DFT results

r²SCAN+rVV10 predicts that CsF5O2Sn2 (Cmmm, no. 65) has a vertical energy spacing from the valence band edge to the next band below of 0.16 eV, a closest approach in energy of the next band to the lowest conduction band in the vicinity of the CBM of 2.76 eV and a minimum splitting between the top two valence bands near the VBM of 0.00 eV.